First-principles data

At the DD-PBE0 on HSE06 geometries level, Te on Si's site next to a vacancy of Si in diamond cubic Si in Fd-3m (charge +1, spin 1/2, about Cs symmetry, nucleus: Si with 4 Si at 2.35 to 2.36 Å, 5.9 Å from the atom with the most spin) (remark: the isotropic part lacks core polarization) shows an isotropic HFCC of ²⁹Si of -10.3 MHz and a ²⁹Si anisotropic hyperfine parameter b (with A∥ = a + 2b) of -1.87 MHz.
At the PBEsol on HSE06 geometries level, an interstitial hydrogen atom complexed with a vacant carbon site (Hᵢ–Vac_{C}) in 4H-SiC (4H polytype, charge 0, spin 1/2, on the quasi-cubic site of C, about Cs symmetry, nucleus: Si with 4 C at 1.88 to 1.91 Å, 6.25 Å from the atom with the most spin) (remark: the isotropic part lacks core polarization) shows an isotropic HFCC of ²⁹Si of -16.0 MHz and a ²⁹Si anisotropic hyperfine parameter b (with A∥ = a + 2b) of -1.99 MHz.
At the DFT-HSE06 level, a carbon-on-oxygen substitution (C_{O}) in α-quartz SiO₂ in P3₂21 (charge +1, spin 1/2, about C1 symmetry, nucleus: Si with 3 O at 1.61 to 1.64 Å and 1 C at 1.85 Å, 1.85 Å from the atom with the most spin) (remark: this charge is never the stable one; the isotropic part lacks core polarization) shows an isotropic HFCC of ²⁹Si of 33.5 MHz and a ²⁹Si anisotropic hyperfine parameter b (with A∥ = a + 2b) of -2.74 MHz.
According to DD-PBE0 on HSE06 geometries, a vacant nitrogen site complexed with an aluminum-on-silicon substitution (Vac_{N}–Al_{Si}) in β-Si₃N₄ in P6₃/m (charge +1, spin 1/2, on the N site with 3 Si at a mean 1.73 Å, about Cs symmetry, nucleus: Si with 4 N at 1.72 to 1.76 Å, 2.97 Å from the atom with the most spin, mean of 2 alike) (remark: this charge is never the stable one; the isotropic part lacks core polarization) has an isotropic HFCC of ²⁹Si of -6.88 MHz and a ²⁹Si anisotropic hyperfine parameter b (with A∥ = a + 2b) of -0.46 MHz.